Simulation summary

rhombohedral In5PSb4 in R3m, No. 160 was studied in DFT (PBE) (remark: doubtful), where its average DOS within approximately ±0.2 eV of the Fermi level equals 0.046 states/eV per atom.
tetragonal FePt2Ni in P4/mmm, No. 123 (under +0.75% shear between [100] and [001]) was studied in DFT (PBE), where its average DOS within approximately ±0.2 eV of the Fermi level equals 0.812 states/eV per atom, its Fermi-surface average of vF equals 3.599 10⁵ m/s, its near-EF spin polarization equals -54.49 %, its largest local spin magnetic moment μ_spin equals 3.144 μB, its elastic strain energy equals 0.252 meV/atom and its tangential stress equals 0.809 GPa.
FeGa2Te4 in P-42m was studied in DFT (r2SCAN) (remark: not the ground state), where its average DOS within approximately ±0.2 eV of the Fermi level equals 0.036 states/eV per atom, its near-EF spin polarization equals -30.90 % and its largest local spin magnetic moment μ_spin equals 3.246 μB.
hexagonal IrCu in P-6m2, No. 187 (+2.25% (0001) biaxial strain, out-of-plane dimension fixed) was studied in DFT (r2SCAN), where its average DOS within approximately ±0.2 eV of the Fermi level equals 1.254 states/eV per atom, its Fermi-surface average of vF equals 2.856 10⁵ m/s, its elastic strain energy equals 24.81 meV/atom and its mean biaxial stress (tension positive) equals 12.57 GPa.
cubic NiCu2Al in F-43m, No. 216 (at 3 GPa) was studied in WC, where its average DOS within approximately ±0.2 eV of the Fermi level equals 0.392 states/eV per atom and its Fermi-surface average of vF equals 8.200 10⁵ m/s.
Within DFT (PBE), In2AlNSb2 in I-4m2 is found to have an average DOS within approximately ±0.2 eV of the Fermi level of 0.334 states/eV per atom.
rhombohedral PbRuAs2 in R3m, No. 160 (at 4 GPa) was studied in PW91, where its average DOS within approximately ±0.2 eV of the Fermi level equals 0.753 states/eV per atom and its Fermi-surface average of vF equals 4.070 10⁵ m/s.
HfTi2CN2 in P-3m1 was studied in DFT (PBEsol), where its average DOS within approximately ±0.2 eV of the Fermi level equals 0.330 states/eV per atom, its ħω_p (directional average) equals 6.027 eV, its ħω_p,ab equals 6.486 eV, its unscreened plasma frequency along c equals 4.982 eV, its directionally averaged resistivity–mean free path product equals 9.350 10⁻¹⁶ Ω m² and its (ρλ)_ab equals 8.170 10⁻¹⁶ Ω m².